formula; symmetry; functional; volume [Å³ per atom]
Zn6Se3TeS2; P2; MACE-MPA-0 (machine-learned potential); 21
Cd4ZnS3Se2; Cm; PET-OMat-S (machine-learned potential); 26
CaPd2P2; I4/mmm; PET-OMat-S (machine-learned potential); 17
SrPbHfTiO6; I-4; MACE-MPA-0 (machine-learned potential); 13
CdScInO4; R3m; r²SCAN; 14
ordered Ta0.25Nb0.75N; Pmm2; r²SCAN; 11
Sr2PbBaHF7; Pm; PBEsol; 17
TiMoSi2; P2_1/m; PBEsol; 14